Formula & Symmetry & Functional & Formation energy [eV/atom] \\
\hline
Ca$_{6}$AsP$_{2}$Br$_{3}$ & No. 12 & r2SCAN+rVV10 & -1.80 \\
Pt$_{5}$Ni$_{6}$Mn & No. 65 & r2SCAN meta-GGA & -0.19 \\
Li$_{5}$PS$_{4}$F$_{2}$ & No. 38 & r2SCAN meta-GGA & -1.72 \\
Al$_{2}$Ba$_{3}$Ge$_{2}$ & No. 71 & r2SCAN meta-GGA & -0.59 \\
MnAgCsTe$_{2}$ & No. 67 & r2SCAN+rVV10 & -0.73 \\
Ta$_{2}$BaAs$_{2}$ & No. 139 & r2SCAN meta-GGA & -0.78 \\
Na$_{2}$GeP$_{2}$ & No. 72 & r2SCAN meta-GGA & -0.39 \\
Rh$_{4}$Fe$_{3}$Ti & No. 123 & r2SCAN meta-GGA & -0.38 \\
TaAlO$_{4}$ & No. 88 & r2SCAN meta-GGA & -3.15 \\
Ga$_{8}$Ag$_{3}$Er$_{3}$ & No. 71 & r2SCAN meta-GGA & -0.49 \\
perovskite-type Ta$_{2}$CuO$_{6}$ & No. 47 & r2SCAN+U & -2.67 \\
C$_{4}$SBr$_{4}$ & No. 7 & r2SCAN+rVV10 & 0.26 \\
Ni$_{2}$HfAs & No. 194 & r2SCAN meta-GGA & -0.63 \\
V$_{3}$RbCs$_{2}$F$_{12}$ & No. 2 & r2SCAN+U & -3.23 \\
TaBi$_{2}$YO$_{8}$ & No. 65 & r2SCAN meta-GGA & -2.21 \\
Ga$_{7}$AgCa$_{2}$ & No. 99 & r2SCAN meta-GGA & -0.41 \\
TiTlCsI$_{6}$ & No. 149 & r2SCAN+rVV10 & -0.96 \\
BiY$_{2}$Cs$_{3}$Te$_{6}$ & No. 12 & r2SCAN+rVV10 & -1.36 \\
La3NiPd & P21/m & r2SCAN meta-GGA & -0.43 \\
TlKGeSe$_{2}$S & No. 12 & r2SCAN+rVV10 & -0.76 \\
AuAgBaSb$_{2}$ & No. 119 & r2SCAN+rVV10 & -0.57 \\
Pt$_{2}$NiSe$_{6}$ & No. 12 & r2SCAN+rVV10 & -0.38 \\
Ir$_{2}$NiFe & No. 139 & r2SCAN meta-GGA & -0.09 \\
P2Br4 & P-1 & r2SCAN+rVV10 & -0.34 \\